{"formula": "Sc4YN5", "sg": "R-3m", "xc": "DFT (PBE)", "density of states within about 0.2 eV of the Fermi energy [states/eV per atom]": 0.026}